Calculated properties

amorphous indium gallium zinc oxide with an atomic ratio of In:Ga:Zn = 5:1:3, O atom (bonded to 1 In, 1 Ga and 2 Zn; 3.51 Å from the defect) at an O vacancy (charge +2; the missing O was bonded to 1 Ga and 2 Zn; nearest metals Zn at 2.4 Å, Zn at 2.5 Å, Ga at 2.7 Å, In at 2.9 Å and Ga at 3.4 Å); DFT (r2SCAN) (remark: such values missed their lab check; a learned potential made the glass); ¹⁷O quadrupolar coupling constant C_Q: -4.02 MHz; ηQ: 0.47
wurtzite GaN (space group P63mc), scandium replacing gallium (Sc_{Ga}); hybrid DFT (HSE06); nearest-neighbor Sc-N distance (charge state 0): 2.03 Å; Sc displacement from the ideal lattice site, charge state 0: 0.04 Å
aqueous Ga-As scission with H3PO4 as the etching species (Ga(OH)2(H2O)-AsH2 cluster for GaAs), 3 additional explicit waters, etchant concentration 1 mol/L, via initial coordination of the entering group to the metal; LC-ωPBE-D3(BJ)/SMD//B3LYP-D4 (remark: this method missed its lab check; the metal has fewer neighbors than in many solids, so may react far more easily than its film; the metal may hold too few waters; ωB97M-V's barriers on metals are below measured ones); Gibbs free energy of activation ΔG‡ at 25 °C for the greatest climb from the reactants or any previously reached minimum: 57.6 kJ/mol; log10 of the Eyring rate constant per bond (s⁻¹) at 25 °C and 1 M etchant: 2.7
H-passivated Si(001)-2×1, except at the reaction site, with a single subsurface C atom just below that site, reaction Si2H6(g) → SiH3* + SiH3* (dissociative adsorption) at the two atoms of one dimer (bare Si and bare Si), 2.36 nm² slab cell; transition-state theory on HSE06-D3(BJ)//r2SCAN+rVV10 with a CCSD(T) cluster correction (remark: r2SCAN+rVV10 missed its lab check on barriers; a lower path may exist); log10 of the reaction rate per free site in s⁻¹ from the gas at 1 Torr and 400 °C: 0.3; log10 of the reaction rate per free site in s⁻¹ from the gas at 1 Torr and 600 °C: 0.7; log10 of the reaction rate per free site in s⁻¹ from the gas at 1 Torr and 800 °C: 1.1; log10 of the reaction rate per free site in s⁻¹ from the gas at 1 Torr and 1000 °C: 1.3; log10(k/s⁻¹) from the adsorbed state at 400 °C: 7.5; log10(k/s⁻¹) from the adsorbed state at 600 °C: 8.6